Calculated properties

TiRu2NiAl2 (P4mm), Cd_{Al} (next to 5 Al, 4 Ni, 4 Ru and 1 Ti), 1-in-8 replacement by PBEsol => substitution energy 2.0 eV